Simulation summary

## α-quartz SiO$_{2}$, oxygen–tin complex (O$_{\mathrm{i}}$–Sn$_{\mathrm{Si}}$), charge +1, spin 1/2, about C1 symmetry, nucleus: O with 1 O at 1.32 Å and 1 Si at 1.74 Å, 1.32 Å from the atom with the most spin
r2SCAN on HSE06 geometries results
remark: in a test radical the isotropic part was over 25% off the all-electron value
a$_{iso}$(¹⁷O): -52.9 MHz
¹⁷O anisotropic HFCC A$_{aniso}$ (A∥ = A$_{iso}$ + 2A_aniso): -72.5 MHz

## substitutional nitrogen impurity (N_O) in low-density (5.24 g cm⁻³) amorphous InGaZnO$_{4}$, O site, originally CN = 4 with r(O–Ga) = 1.86, 1.90 Å and r(O–Zn) = 2.03, 2.27 Å, E$_{C}$ − E$_{F}$ = 0, w.r.t. ½N$_{2}$ and ½O$_{2}$
DD-PBE0 results
remark: a learned potential made the glass; not checked against measurements, and a related check on crystals missed; a single hole may be bound too weakly; one site in one model
formation energy in charge state 0: 4.70 eV

## cleavage of the Si–Si bond in the Si cluster model SiH$_{2}$(SiH$_{3}$)-SiH$_{3}$ by aqueous OH⁻, explicit solvation by 3 further H2O, 1 mol dm⁻³ etchant, by an associative mechanism
ωB97M-V/SMD//B3LYP-D4 results
remark: this method missed its lab check
relative electronic energy of the product complex (separated reactants set to zero): -122.8 kJ mol⁻¹

## β-Ga$_{2}$O$_{3}$ film (C2/m phase, (001) orientation, free-standing, 6 cation layers), indexed on a 12.2 × 3.0 × 5.8 Å cell, 2×1 cell, with 1 × (O added as a peroxide) on each face per 37 Å² cell
r2SCAN+rVV10 results
remark: not checked against measurements
percent change in the distance between cation planes 1 and 2 with respect to the bulk (counting inward from each surface and averaging the two): 1.1 %
percent change in the distance between cation planes 2 and 3 with respect to the bulk (counting inward from each surface and averaging the two): 0.0 %
percent change in the distance between cation planes 3 and 4 with respect to the bulk (counting inward from each surface and averaging the two): -0.3 %

## O vacancy with added N near the amorphous Al$_{2}$O$_{3}$/amorphous In$_{3}$GaZn$_{2}$O$_{8}$ interface, 5.2 Å deep in a-Al$_{2}$O$_{3}$, measured from interface 1
r2SCAN results
remark: one site in one model; not checked against measurements
binding energy of N relative to a free N atom (positive if bound), charge state +1 before and after binding: 4.65 eV
binding energy of N relative to a free N atom (positive if bound), charge state 0 before and after binding: 6.57 eV

## elementary step cyclo[C(CHC)CHCHCHCHCH]* + O* -> cyclo[C(CHC)CHCCHCHCH]* + OH* on the Ru(0001) surface
optB88-vdW//rev-vdW-DF2 results
remark: the same calculation in rev-vdW-DF2 missed its lab check
activation energy E$_{a}$ (reference: reactants adsorbed separately): 1.85 eV

## monoclinic ZrO$_{2}$, nickel substituting for zirconium
r2SCAN results
unpaired-electron count n$_{unp}$ at a net charge of +2: 0.0
unpaired-electron count n$_{unp}$ at a net charge of 0: 0.0
unpaired-electron count n$_{unp}$ at a net charge of -1: 1
unpaired-electron count n$_{unp}$ at a net charge of -2: 2
unpaired-electron count n$_{unp}$ at a net charge of -3: 1
μ_Ni in the PAW sphere at defect charge state q = -1: 0.94 μB

## 5-atom Ti nucleus on a Mo(110) substrate, lowest-energy structure found, unreacted with the surface
RPBE results
remark: the same calculation in r2SCAN+rVV10 missed its lab check
E$_{b}$/n relative to isolated adatoms (positive = attractive): 0.34 eV
binding energy of one atom to the rest of the adsorbed cluster, relative to an isolated adatom (positive if bound): 0.32 eV
E/atom above the bulk metal: -0.20 eV
E$_{bind}$ per atom, free-atom reference (positive = stable): 5.01 eV
dissociation energy into adsorbed 3-atom and 2-atom clusters: 0.66 eV

## decomposition of adsorbed SiCl$_{3}$F to adsorbed SiCl$_{2}$F and adsorbed Cl on the silicon-terminated (10$\bar{1}$1) face of hexagonal MoSi$_{2}$
harmonic transition-state theory on rev-vdW-DF2 results
remark: this method missed its lab check on barriers
log10(k$_{f}$/s⁻¹) at 200 °C: 3.7
log10(k$_{f}$/s⁻¹) at 300 °C: 5.2
log10(k$_{f}$/s⁻¹) at 400 °C: 6.2
base-10 logarithm of the per-site reverse rate constant in s⁻¹ at 300 °C and unit coverages: -1.8
log₁₀ of the surface reaction probability per collision from the gas phase at 300 °C: -7.7

## halite-type GaN with scandium replacing 66.7% of the host cations, σ = 0, single SQS configuration, Sc$_{32}$Ga$_{16}$N$_{48}$
LDA results
a: 4.359 Å

## the reaction CH3CHCH* → CH3CCH* + H* on Rh(211)
r2SCAN+rVV10//rev-vdW-DF2 results
remark: not checked against measurements; the slab's lower magnetic state isn't used
ΔE$_{r}$ (each adsorbed species calculated separately): -0.69 eV

## amorphous multicomponent oxide with In, Ga and Zn cations in a mole ratio of 3:1:1, O atom (bonded to 4 In; 3.93 Å from the defect) at an O vacancy (charge 0; the missing O was bonded to 3 In; nearest metals In at 1.7 Å, In at 1.8 Å, In at 2.2 Å, In at 3.2 Å and Ga at 3.6 Å)
LAK on r2SCAN geometries results
remark: such values missed their lab check; a learned potential made the glass
C_Q(¹⁷O): 2.52 MHz

## tetragonal PbTiO$_{3}$, aluminum substituting for titanium
r2SCAN results
remark: this charge state isn't settled
Bader charge of the Al atom in charge state +1: 2.59 e

## diamond cubic Si (Fd-3m), Al on Si's site next to interstitial C, charge 0, C2v symmetry, local vibrational mode: the 3rd highest of 3
HSE06 at r2SCAN's lattice results
harmonic vibrational frequency (64-site supercell, single k-point): 539 cm⁻¹

## amorphous Al$_{2}$O$_{3}$ surface with an F coverage of 7.2 nm⁻², reaction Al* + F* + Si(CH3)3(OCH3)(g) → Al(OCH3)* + SiF(CH3)3(g) at a top Al atom (originally bonded to 2 O and 2 F), 1.11 nm² surface cell
ωB97M-V//r2SCAN+rVV10 results
remark: not checked against measurements; one patch of a glass that a learned potential made; the surface is metastable, as it has a lower form
ΔE of ligand uptake: -0.46 eV

## titanium-doped tetragonal-phase HfO$_{2}$ (P42/nmc), doping level 6.25% of cation sites, epitaxial constraint: polar phase (001), biaxial strain -3%, orientation of lowest energy for this phase, 1 SQS, Hf$_{30}$Ti$_{2}$O$_{64}$
r2SCAN+rVV10 results
remark: the tetragonal cell is distorted, and is tetragonal only on average
Q$_{Bader}$(Ti), mean: 2.34 e
Q$_{Bader}$(Hf), mean: 2.73 e
Q$_{Bader}$(O), mean: -1.35 e